{"formula": "Na3LiSb2Nb2O12", "sg": "R3, No. 146", "xc": "GGA-PBE", "remark": "doubtful: the cell and its end members may not have kept one structure", "energy of mixing from Li2SbNbO6 and Na2SbNbO6 in the R3 structure [meV/atom]": 15.04}